TiSnPb2O6 (#160), substitutional Bi impurity at the Pb site (BiPb) (site 2 of 2), substitution level 1/6 by DFT (LDA) (remark: doubtful) => total magnetic moment per cell 0.000 μ_B, highest spin magnetic moment among all atomic sites 0.000 μ_B
ordered Al0.75Ga0.25P (#215), neutral antisite Al on the P sublattice (AlP), 32 atoms/cell by DFT-PBE => total magnetic moment per cell 1.999 μ_B, highest spin magnetic moment among all atomic sites 0.160 μ_B